pyridine adsorbed on α-quartz SiO2(0001) with 9.7 geminal silanols per nm², coverage 0.70 per nm², intact
functional: RPA@PBEsol//r²SCAN+rVV10
remark: the same calculation in CCSD(T)-corrected RPA+rSE missed its lab check
electronic adsorption energy ΔE_ads, exothermic negative: -0.49 eV